{"formula": "WSe₂ multilayer of 6 layers in the AbA BcB CaC BcB AbA BcB stacking order", "case": "stacking order: bottom → top, anions: uppercase", "xc": "DFT (LDA)", "remark": "not checked against measurements; the LDA lacks long-range dispersion", "binding energy per pair of adjacent layers [meV Å⁻²]": 12.44}